compound & space group & method & remark & alloy formation enthalpy from the Pmm2 parent compounds In4N2PAs and Al4N2PAs [meV atom⁻¹] \\
\hline
InAl3N2PAs & Pmm2 & LDA & doubtful: it includes the strain energy of another functional's geometry & -7.083 \\
AlIn3N2PAs & Pm & r²SCAN+rVV10 & doubtful: it includes the strain energy of another functional's geometry & 25.47 \\